DFT results

Formula, Space group, Theory, Result
C4H4BrN2O3Rb, P21/c, r2SCAN + spin-orbit coupling, VB spin splitting 0.00 meV; valence-band spin-splitting constant 0.00 eV Å; conduction band spin-splitting energy 0.00 meV; SOC-induced spin-splitting parameter α (conduction band) 0.00 eV Å
intermetallic MnRhZn6, P-6m2, r2SCAN + spin-orbit coupling, MAE/V -0.13 MJ/m³; magneto-crystalline anisotropy energy E_MCA -0.087 meV per magnetic atom; net spin magnetization 0.38 T